Computed values

Formula & Symmetry & Theory & Theoretical E_gap [eV] \\
\hline
TiGeSi & #22 & optB86b-vdW & 0.0 \\